First-principles data

Sc2GaC2 (space group I4/mmm) was studied in r²SCAN, where its formation energy from the elements equals -0.54 eV atom⁻¹.

Within LDA, NaInSe2 (space group I4/mcm) is found to have a formation energy from the elements of -0.78 eV atom⁻¹.

Within WC, WAlC2 (space group P3m1) is found to have a formation energy from the elements of 0.33 eV atom⁻¹.

SrAgTeF (space group P4/nmm) was studied in LDA, where its formation energy from the elements equals -2.04 eV atom⁻¹.